DFT results

KHI2 in I4/mcm; r²SCAN; volume per atom: 35.0 Å³ per atom
InBiSb2Se2Te4 in Pm, no. 6; rVV10; compression modulus: 36 GPa
fcc Ag, -2% uniaxial deformation along [110]; WC; N(E) within ~0.2 eV of E_F: 0.257 states/eV per atom; average Fermi velocity: 14.52 10⁵ m/s; unscreened plasma energy averaged over polarisation directions: 9.321 eV; direction-averaged ρλ: 8.364 10⁻¹⁶ Ω m²; strain energy per atom: 1.909 meV per atom; uniaxial stress σ (positive in tension): -2.346 GPa [observed: unstrained Ag (Fm-3m): plasma energy 9.1 eV (Drude model parameter)]
Mg4GeS5 in I4, no. 79; PBEsol; formation energy per atom: -1.24 eV atom⁻¹
AgZn2AlSe4 in I-42m; PET-MAD-S 1.6 (machine-learned potential); compression modulus: 58 GPa
In7Al in P-6m2; PBEsol; N(E) within ~0.2 eV of E_F: 0.451 states/eV per atom
CaIrSn in P4/nmm, no. 129, at 6 gigapascals; r2SCAN+SOC; volume per atom: 21.5 Å³ per atom
Zr8Pt2CuNi in I4/mmm, no. 139; HSE06; N(E) within ~0.4 eV of E_F: 0.537 states/eV per atom; mixing energy relative to Zr4PtCu and Zr4PtNi in the P4/mmm structure: 8.253 meV per atom